Calculated properties

Crystal, Case, Functional, Remark, Result
isolated neutral Al–Bi diatomic system, "lowest potential curve found, separated-atom asymptote set to zero", scalar-relativistic CCSD(T), "not checked against measurements; lacks spin-orbit coupling, which matters here", pair interaction energy at an interatomic distance of 1.6 Å 11.67 eV; pair interaction energy at an interatomic distance of 1.8 Å 4.367 eV; pair interaction energy at an interatomic distance of 2 Å 0.920 eV; pair interaction energy at an interatomic distance of 2.2 Å -0.503 eV; pair interaction energy at an interatomic distance of 2.4 Å -1.267 eV
isolated neutral Na–Bi diatomic system, "lowest potential curve found, separated-atom asymptote set to zero", scalar-relativistic PBE0, "not checked against measurements; lacks spin-orbit coupling, which matters here", pair interaction energy at an interatomic distance of 2.6 Å -0.856 eV
an isolated pair of neutral Zn and Pb atoms, "lowest electronic state found, relative to the separate atoms", scalar-relativistic r2SCAN, "not checked against measurements; lacks spin-orbit coupling, which matters here", pair interaction energy at an interatomic distance of 1.8 Å 5.339 eV; pair interaction energy at an interatomic distance of 2 Å 1.614 eV; pair interaction energy at an interatomic distance of 2.2 Å 0.025 eV; pair interaction energy at an interatomic distance of 2.4 Å -0.585 eV
isolated neutral Ca–Hf diatomic system, "lowest potential curve found, separated-atom asymptote set to zero", scalar-relativistic PBE0, not checked against measurements, pair interaction energy at an interatomic distance of 0.7 Å 601.0 eV; pair interaction energy at an interatomic distance of 0.8 Å 360.9 eV; pair interaction energy at an interatomic distance of 0.9 Å 222.7 eV
an isolated pair of neutral C and Cl atoms, "lowest electronic state found, relative to the separate atoms", scalar-relativistic MP2, not checked against measurements, pair interaction energy at an interatomic distance of 0.8 Å 67.60 eV; pair interaction energy at an interatomic distance of 0.9 Å 37.49 eV; pair interaction energy at an interatomic distance of 1 Å 19.22 eV; pair interaction energy at an interatomic distance of 1.1 Å 8.436 eV; pair interaction energy at an interatomic distance of 1.2 Å 2.225 eV; pair interaction energy at an interatomic distance of 1.3 Å -1.235 eV
isolated neutral Te–Hf diatomic system, "lowest potential curve found, separated-atom asymptote set to zero", scalar-relativistic r2SCAN, "not checked against measurements; lacks spin-orbit coupling, which matters here", pair interaction energy at an interatomic distance of 1.8 Å 8.148 eV; pair interaction energy at an interatomic distance of 2 Å 0.388 eV; pair interaction energy at an interatomic distance of 2.2 Å -3.066 eV; pair interaction energy at an interatomic distance of 2.4 Å -4.284 eV
isolated neutral Ti–In diatomic system, "lowest potential curve found, separated-atom asymptote set to zero", scalar-relativistic PBE0, not checked against measurements, pair interaction energy at an interatomic distance of 0.6 Å 1025.4 eV; pair interaction energy at an interatomic distance of 0.7 Å 585.5 eV; pair interaction energy at an interatomic distance of 0.8 Å 354.2 eV; pair interaction energy at an interatomic distance of 0.9 Å 225.7 eV; pair interaction energy at an interatomic distance of 1 Å 149.0 eV; pair interaction energy at an interatomic distance of 1.1 Å 100.1 eV
an isolated pair of neutral Ba and Ir atoms, "lowest electronic state found, relative to the separate atoms", scalar-relativistic MP2, "not checked against measurements; lacks spin-orbit coupling, which matters here", pair interaction energy at an interatomic distance of 1.2 Å 128.9 eV; pair interaction energy at an interatomic distance of 1.3 Å 79.34 eV; pair interaction energy at an interatomic distance of 1.4 Å 47.92 eV; pair interaction energy at an interatomic distance of 1.5 Å 27.80 eV; pair interaction energy at an interatomic distance of 1.6 Å 14.89 eV; pair interaction energy at an interatomic distance of 2.2 Å -4.374 eV
isolated neutral He–W diatomic system, "lowest potential curve found, separated-atom asymptote set to zero", scalar-relativistic CCSD(T), "not checked against measurements; lacks spin-orbit coupling, which matters here", pair interaction energy at an interatomic distance of 2 Å 0.613 eV; pair interaction energy at an interatomic distance of 2.2 Å 0.387 eV; pair interaction energy at an interatomic distance of 2.4 Å 0.244 eV; pair interaction energy at an interatomic distance of 2.6 Å 0.150 eV; pair interaction energy at an interatomic distance of 2.8 Å 0.088 eV; pair interaction energy at an interatomic distance of 3 Å 0.048 eV
isolated neutral Na–Au diatomic system, "lowest potential curve found, separated-atom asymptote set to zero", scalar-relativistic CCSD(T), "not checked against measurements; less sure, as one determinant describes the pair poorly", pair interaction energy at an interatomic distance of 1.3 Å 28.65 eV
an isolated pair of neutral Ti and Ga atoms, "lowest electronic state found, relative to the separate atoms", scalar-relativistic Hartree-Fock, not checked against measurements, pair interaction energy at an interatomic distance of 0.25 Å 7478.2 eV; pair interaction energy at an interatomic distance of 0.3 Å 4838.9 eV; pair interaction energy at an interatomic distance of 0.35 Å 3311.8 eV; pair interaction energy at an interatomic distance of 0.4 Å 2369.7 eV; pair interaction energy at an interatomic distance of 0.45 Å 1677.7 eV; pair interaction energy at an interatomic distance of 0.5 Å 1185.1 eV
isolated neutral Ar–Tc diatomic system, "lowest potential curve found, separated-atom asymptote set to zero", scalar-relativistic MP2, not checked against measurements, pair interaction energy at an interatomic distance of 2.2 Å 1.482 eV; pair interaction energy at an interatomic distance of 2.4 Å 0.883 eV; pair interaction energy at an interatomic distance of 2.6 Å 0.557 eV; pair interaction energy at an interatomic distance of 2.8 Å 0.350 eV; pair interaction energy at an interatomic distance of 3 Å 0.212 eV